Computed values

* Ca2PtSi in R3m, rhombohedral, substitutional Ir on the Pt site (Ir(Pt)), 1/7 substitution: BEEF-vdW DOS near EF (about ±0.4 eV) 0.700 states/eV per atom
* LaPd2O4 in I4_1/a, tetragonal, neutral Pd vacancy (V(Pd)), calculated in a cell of 28 atoms: r2SCAN DOS near EF (about ±0.4 eV) 0.735 states/eV per atom
* Nb14WFe in P4/mmm, tetragonal, neutral Nb vacancy (V(Nb)) (site 5 of 5), calculated in a cell of 32 atoms: r2SCAN DOS near EF (about ±0.4 eV) 1.052 states/eV per atom, spin polarisation of the electronic states near the Fermi level -3.11 %, net magnetic moment of the simulation cell (spin only) 2.102 Bohr magnetons, max. atomic spin moment ms 2.699 Bohr magnetons
* Ag2CdAlTe4 in C2, monoclinic: r2SCAN DOS near EF (about ±0.4 eV) 0.520 states/eV per atom
* AlB3N3As in Pm, monoclinic, neutral N vacancy (V(N)) (site 1 of 3), calculated in a cell of 32 atoms: AM05 DOS near EF (about ±0.4 eV) 0.129 states/eV per atom
* Sr2Pd4P3Sb in P-4m2, tetragonal, substitutional Cd on the Sb site (Cd(Sb)), 1/4 substitution: r2SCAN DOS near EF (about ±0.4 eV) 0.479 states/eV per atom
* silver indium selenide (AgInSe2) in R-3m, rhombohedral, substitutional C on the Se site (C(Se)), with 12.5% carbon: PBEsol DOS near EF (about ±0.4 eV) 0.448 states/eV per atom
* LaIrSiP in P4/nmm, tetragonal, substitutional Co on the Ir site (Co(Ir)), 1/8 substitution: optB88-vdW DOS near EF (about ±0.4 eV) 0.394 states/eV per atom
* BaPdAgZn in R3m, rhombohedral: LDA DOS near EF (about ±0.4 eV) 0.409 states/eV per atom
* niobium digermanide (NbGe2) in P3_212, trigonal, substitutional Mo on the Nb site (Mo(Nb)), 1/9 substitution: HISS DOS near EF (about ±0.4 eV) 0.252 states/eV per atom
* Mg4Ag3 in R-3, rhombohedral: HSE06 (remark: doubtful) DOS near EF (about ±0.4 eV) 0.279 states/eV per atom
* CuSnSb in P3m1: LDA DOS near EF (about ±0.4 eV) 0.422 states/eV per atom